First-principles data

compound  space group  case  functional  remark  result
amorphous Si$_3$N$_4$ surface with 4.3 NH$_2$ nm⁻² and 4.3 NH nm⁻²  -  H2O adsorbed on a full inhibitor layer of HCOOH (bound by HCOOH + NH2* → CHO2* + NH3; 4.3 per nm²), 1.16 nm² cell, gas at 10 Pa  transition-state theory on ωB97M-V//r2SCAN+rVV10  r2SCAN+rVV10 missed its lab check on layers' densities and losses; one patch of a glass that a learned potential made; the slab has a lower form  log₁₀ of the equilibrium fractional surface coverage of the undissociated molecule at 250 °C, reactions excluded -6.7
amorphous phase of In-Ga-Zn-O with 5:1:6 cation stoichiometry  -  O atom (of a hydroxyl; neighbours Zn at 2.12 Å (which has 4 O), Zn at 2.18 Å (4 O), In at 2.22 Å (5 O); H at 0.972 Å; 0.97 Å from the defect) at interstitial H (charge +1; as a hydroxyl; nearest metals Zn at 2.5 Å, Zn at 2.6 Å, In at 2.7 Å, In at 3.0 Å and Zn at 3.3 Å)  LAK on r2SCAN geometries  such values missed their lab check; a learned potential made the glass  ¹⁷O quadrupole coupling C_Q (eQV_zz/h) -6.24 MHz; electric field gradient asymmetry parameter 0.46
the gas-phase dissociative electron attachment e⁻ + SiMe3Cl → SiMe2Cl + CH3⁻  -  -  r2SCAN-D4//ωB97X-D3(BJ)  not checked against measurements  thermochemical threshold E$_{th}$(0 K) 3.77 eV
cubic RuAl (ruthenium aluminide)  Pm-3m  Fe diffusion by exchange with a vacancy, on Ru's site, paired with a vacancy of Ru  optB86b-vdW on r2SCAN geometries  not checked against measurements; an upper bound; activation energies built on it missed their lab check  3D migration barrier 2.25 eV; E$_{saddle}$,max (solute hops) − E$_{min}$ (solute–vacancy pair) 1.90 eV
extra Al atom in ordinary-density amorphous SiO$_2$ built by bond switching  -  charge +3, Fermi level at mid-gap, mean over cells' lowest sites  DD-PBE0 on r2SCAN geometries  not checked against measurements; the glass is a bond-switching model  solution energy with a gas-phase Al atom as reference -1.20 eV
hydrogen interstitial defect in amorphous In-Ga-Zn oxide of metal composition In:Ga:Zn = 1:1:2  -  162-atom sample no. 8  r2SCAN + transition-state theory  a learned potential made the glass; the activation energy is too high, to judge by measurements  log10 diffusion coefficient (cm²/s) of the defect with charge +1 at T = 100 °C -16.3; log10 diffusion coefficient (cm²/s) of the defect with charge +1 at T = 200 °C -13.2; log10 diffusion coefficient (cm²/s) of the defect with charge +1 at T = 300 °C -11.2; log10 diffusion coefficient (cm²/s) of the defect with charge +1 at T = 400 °C -9.8
gas-phase dissociative ionization e⁻ + GaMe2(OMe) → GaMe(OMe) + CH3⁺ + 2 e⁻  -  -  ωB97M-V//ωB97X-D3(BJ)  not checked against measurements  thermochemical threshold E$_{th}$(0 K) 12.93 eV
surface reaction COH_ads → OH_ads + C$_{ads}$ at the Si-terminated (110) surface of Mo$_5$Si$_3$  -  -  rev-vdW-DF2  not checked against measurements  energy of reaction with all species adsorbed separately -0.27 eV
an isolated pair of neutral C and La atoms  -  lowest electronic state found, spin-unrestricted  scalar-relativistic ωB97M-V  unlike r2SCAN's  net unpaired electron count at an internuclear distance of 0.25 Å 1
coherent epitaxial Ta film on Os(0001)  -  -  RPBE  the same calculation in r2SCAN+rVV10 missed its lab check on wetting  energy cost per film atom of growing monolayer 1 from strain-free bulk metal (negative when wetting is favoured) 0.06 eV; formation energy per atom of monolayer 2 relative to the unstrained bulk metal 0.24 eV; formation energy per atom of monolayer 3 relative to the unstrained bulk metal 0.36 eV; change in surface energy on adding the first monolayer, relative to the bulk metal 0.15 J/m²; cohesive energy per atom of the first monolayer on the substrate, including film–substrate bonding, vs. free atoms (positive = bound) 7.41 eV; energy of the substrate-capped first monolayer relative to the uncapped overlayer, per film atom 0.00 eV
gaseous SiH(NH2)  -  name: amidohydridosilicon  B2GP-PLYP-D3(BJ)//ωB97X-D3(BJ)  not checked against measurements  ionisation energy (vertical) 8.74 eV; adiabatic ionisation energy 8.34 eV
quartz (silica)  P3$_2$21  B-for-Si substitution adjacent to a F-for-O substitution, charge 0, atom: O with 1 B at 1.37 Å and 1 Si at 1.62 Å, 1.4 Å from the defect  r2SCAN ΔSCF  such values missed their lab check  O 1s core-level shift (CLS) referenced to the ideal bulk crystal -0.07 eV; initial-state contribution to the O 1s core-level shift relative to the perfect crystal -0.10 eV; ΔE$_B$(O 1s) due to final-state effects (vs. the pristine host) 0.03 eV
the gas-phase reaction BCl3 + H2O → BCl2(OH) + HCl  -  -  transition-state theory on ωB97M-V//PBE0-D3(BJ)  not checked against measurements; the barrier from the reactants' complex may be much higher  log10 of the reaction frequency per molecule (s⁻¹) in 100 Pa of co-reactant at 200 °C -1.4; log10 of the reaction frequency per molecule (s⁻¹) in 100 Pa of co-reactant at 300 °C -0.6; log10 of the reaction frequency per molecule (s⁻¹) in 100 Pa of co-reactant at 400 °C 0.0
EtSH adsorbed on hydroxylated monoclinic HfO2(-111), with 2.3 terminal OH and 2.3 bridging OH per nm²  -  coverage 0.76 per nm², intact  RPA+rSE@PBEsol//r2SCAN+rVV10  not checked against measurements  energy of adsorption, negative when adsorption is favorable -1.12 eV
clean (111) facet of Cu  -  H2 adsorbed on a full inhibitor layer of pyrrole (bound by pyrrole → C4H4N* + ½ H2; 4.0 per nm²), 1.48 nm² cell  transition-state theory on optB88-vdW//r2SCAN+rVV10  r2SCAN+rVV10 missed its lab check on layers' densities and losses  Arrhenius activation energy of molecular desorption at 250 °C 0.00 eV; log10 of the rate coefficient for molecular desorption in s⁻¹ at 150 °C 12.0; log10 of the rate coefficient for molecular desorption in s⁻¹ at 250 °C 12.0; log10 of the rate coefficient for molecular desorption in s⁻¹ at 350 °C 12.0; log10 of the rate coefficient for molecular desorption in s⁻¹ at 450 °C 12.0
cubic Al (aluminum)  Fm-3m  isolated [110] nanowire with a diameter of 1.28 nm, made, 23 atoms per repeat  r2SCAN  not checked against measurements  E − E$_{bulk}$ per atom at 0 K 0.338 eV/atom; energy relative to bulk, normalised to the nominal surface area (T = 0 K) 1.10 J/m²
amorphous phase of In-Ga-Zn-O with 3:1:1 cation stoichiometry  -  O atom (neighbours In at 2.10 Å (which has 4 O), In at 2.24 Å (6 O), In at 2.44 Å (6 O), In at 2.46 Å (6 O); 3.37 Å from the defect) at an O vacancy (charge +1; the missing O was bonded to 4 In; nearest metals In at 2.1 Å, In at 2.2 Å, In at 2.6 Å, In at 2.6 Å and In at 3.7 Å)  r2SCAN  a learned potential made the glass; the structure isn't a minimum in HSE06; it may ionize in a larger cell; this form is never the stable one in HSE06  l = 0 component of the spin population in the atom's PAW augmentation sphere 0.004 electrons; p contribution to the atom's net spin in its projector augmented-wave (PAW) sphere 0.049 electrons
gaseous MoCl2I⁺  -  triplet, cation of: dichloroiodomolybdenum  r2SCAN-D4//ωB97X-D3(BJ)  the singlet is spin-contaminated, so the true gap is probably about twice this  E(singlet) − E(triplet) 0.22 eV
Mo(CO)6 adsorbed on bare Mo(110)  -  coverage 0.89 per nm², intact  RPA@PBEsol//r2SCAN+rVV10  not checked against measurements; partly dissociated, with a bond stretched by over 18%  energy of adsorption, negative when adsorption is favorable -4.19 eV
thermal ALD of NiAl on Al/Ni-terminated NiAl(110) from Ni(acac)2, then AlH3(N(CH3)3)  -  doses: 10 Pa for 2 s then 100 Pa for 10 s, with 5 s purges, acac: acetylacetonate  a mean-field microkinetic model on optB88-vdW//rev-vdW-DF2 (worse than guessing on published processes)  this model missed its lab check; the model has no sink for the precursor's carbon, so any that stays limits growth; saturation is unsure, as dense layers rebuild the surface; the cycles deposit an excess of the co-reactant's metal, off the film's composition, with solid Al2O3 favoured; the co-reactant alone keeps depositing its own metal  net per-cycle Al growth at 100 °C 330000 atoms/nm²; net per-cycle Ni growth at 100 °C 1.2 atoms/nm²; net per-cycle Al growth at 200 °C 7.8e+06 atoms/nm²; net per-cycle Ni growth at 200 °C 0.79 atoms/nm²; net per-cycle Al growth at 300 °C 1.2e+07 atoms/nm²; net per-cycle Ni growth at 300 °C 1.3 atoms/nm²
hexagonal La2O3  P-3m1  Ti on La's site  r2SCAN with HSE06 band edges  less sure for a partly filled d or f shell; r2SCAN misplaces the host's 4f levels; the host's gap may be too narrow; this method missed its lab check  (+1/0) donor level above the valence band 4.24 eV; (+1/0) donor level below the conduction band 1.04 eV
monoclinic (P21/c) HfO2 with La on 6.25% of the cation sites and compensating vacancies on 1.56% of the O sites  -  clamped to the polar phase's (001) plane at -1% biaxial strain, in its own lowest orientation, one quasi-random Hf30La2O63 cell  HSE06 on r2SCAN+rVV10 geometries  not checked against measurements  calculated band-gap energy (counting any defect levels) 5.19 eV
the aqueous oxidation of the Ge-Si bond of GeH-Si at a corner of a ten-atom cage cut from silicon and capped with H, as on a (111) face, with Si elsewhere (a cluster model of SiGe) by peracetic acid  -  3 further explicit waters, etchant at 1 mol/L, multistep oxidation  LC-ωPBE-D3(BJ)/SMD//B3LYP-D4  this method missed its lab check; the change with temperature is unreliable; ωB97M-V's barriers for Ge and SiGe are far above those from measured etch rates  log10 of the Eyring rate constant per bond (s⁻¹) at 80 °C and 1 M etchant -9.0
W(110) with 3.5 F per nm² on its terrace  -  etch step *WF4 + *F → WF5(g) (the W is an adatom, and takes F from the terrace), 1.13 nm² cell  rev-vdW-DF2//r2SCAN+rVV10  not checked against measurements; the reference surface isn't in its lowest form; the surface rearranged as it relaxed  surface reaction energy before product desorption 0.67 eV; E$_{rxn}$ to the adsorbed product (lowest-energy configuration found) 0.63 eV